Computed values

r2SCAN+rVV10 gives 4-atom tin cluster on the (110) surface of tungsten (most favorable stacked or standing-up configuration) a min. d(Sn–Sn), intracluster of 2.91 Å, a nearest-neighbour distance to surface W of 2.68 Å, a cluster charge by Bader (QTAIM) partitioning of -0.10 e, a total Hirshfeld spin moment of the cluster of 0.0 Bohr magnetons and an E_adh (vs. isolated cluster at its as-adsorbed geometry, positive if bound) of 9.71 eV.